MACE-MPA-0 (machine-learned potential) run on TaZnB4 (space group Pmmm), using the TaAlB4 cell parameters finished: VRH shear modulus G = 106.2 GPa, Hill-averaged Young's modulus = 280.6 GPa
PBEsol+SOC run on Pb2SnTiO6 (space group Fm-3m), 3 GPa finished: VRH shear modulus G = 45.13 GPa, Hill-averaged Young's modulus = 125.5 GPa, C11 = 318.7 GPa, C12 = 125.7 GPa, C44 = 25.62 GPa